Formula, Space group, System, Method, Result
MgCu2Cd, Fm-3m, same cell size and shape as MgCu2In, mBEEF, density of electronic states g(E) within roughly 0.2 eV on either side of the Fermi level 0.262 states/eV per atom; mean carrier speed at the Fermi energy 12.97 10⁵ m/s
CoAuNi, I4mm, -, r²SCAN, density of electronic states g(E) within roughly 0.2 eV on either side of the Fermi level 0.778 states/eV per atom; mean carrier speed at the Fermi energy 3.250 10⁵ m/s; spin polarisation of the electronic states near the Fermi level -68.88 %; maximum spin magnetic moment on a single atom 2.064 μB
InGaS2, I4/mcm, -, PBEsol+D3, density of electronic states g(E) within roughly 0.2 eV on either side of the Fermi level 0.081 states/eV per atom
Au2AgSn, Pm, -, HLE17, density of electronic states g(E) within roughly 0.2 eV on either side of the Fermi level 0.319 states/eV per atom; mean carrier speed at the Fermi energy 9.430 10⁵ m/s